DFT results

| Crystal | Space group | Case | Method | Work function Φ [eV] |
|---|---|---|---|---|
| YFeB2 | Pnma | (101) face | r²SCAN | 2.66 |
| Ti3O | Pmma | (001) face | r²SCAN | 4.17 |
| GdO | P63/mmc | (21-30) face | r2SCAN+rVV10 | 2.93 |
| Hf3Mo2Si4 | P212121 | (101) surface | r²SCAN | 4.04 |
| YPdSb | Pnma | (100) face | r2SCAN+rVV10 | 2.37 |
| Ti2Ir3Zn | C2/m | (001) face | GGA-PBEsol | 4.80 |
| CoRuSiP | Pmn21 | (120) face, spin polarization neglected | r²SCAN | 4.94 |
| HfRuTe4 | Pnma | (301) face | r2SCAN+rVV10 | 5.09 |
| TiCoGa5 | P4/mmm | (112) face, spin polarization neglected | r2SCAN+rVV10 | 4.69 |
| K2PdSb2 | Cmcm | (021) face | r2SCAN+rVV10 | 2.96 |
| Os2GaAl3 | C2 | (100) face | r²SCAN | 4.75 |
| Sr2Pt5B2 | P4/mmm | (113) surface | LDA | 4.24 |